Calculations on Se incorporated on the O sublattice (SeO) in monoclinic ZrO2 (charge +1, spin 1/2, on the O site with 3 Zr at a mean 2.09 Å, about C1 symmetry, nucleus: Zr with 6 O at 2.05 to 2.28 Å and 1 Se at 2.54 Å, 2.54 Å from the atom with the most spin) with DD-PBE0 on HSE06 geometries (remark: this charge is never the stable one) yield a ⁹¹Zr nuclear quadrupole coupling constant (NQCC) of 32.2 MHz and a net spin within the atom's Voronoi cell of 0.029 electrons.